Computed values

crystal, symmetry, theory, real part of the refractive index at 589 nm with the electric field 5° off the a axis, refractive index n along [010] at λ = 589 nm, "refractive index (589 nm, nearly ⊥ ab plane)"
B18H16S2, P21/c, r2SCAN+rVV10 shifted to the HSE06 gap, 1.86, 1.90, 2.05